DFT results

Calculations on PdLaGe2Si [I4mm] with PET-MAD-S 1.6 (machine-learned potential) yield an E_f of -0.71 eV atom⁻¹.

With rVV10, we obtain for ordered GaI0.5Br0.5 [C2/m] a bulk modulus of 17 GPa.

With GFN1-xTB (tight binding), we obtain for In6PAs5 [P-4m2] (remark: without LO-TO splitting) a highest Γ-point phonon frequency of 335 cm-1.

With hybrid DFT (HSE06), we obtain for CrPt3 [Pm-3m] (on the lattice of CrAu3) a lowest optical-branch frequency at the BZ center (negative for an imaginary mode) of 85.12 cm-1.